Simulation summary

With HSE06 ΔSCF on r2SCAN geometries, we obtain for the Li-Si pair (LiZn–SiGa) in InGaZnO4 in No. 10 (Ga and Zn ordered in rows, charge 0, atom: Li with 5 O at 1.95 to 2.41 Å, part of the defect) (remark: such values missed their lab check, which had only other elements) a Li 1s binding energy minus that of lithium substituting for zinc in charge state -1 of 0.62 eV.
With PBEsol ΔSCF on r2SCAN geometries, we obtain for the Ga-Li pair (GaZn–LiZn) in B4 ZnO (charge 0, atom: Li with 4 O at 1.95 to 2.06 Å, part of the defect) (remark: such values missed their lab check, which had only other elements) a Li 1s binding energy minus that of lithium substituting for zinc in charge state -1 of 0.51 eV.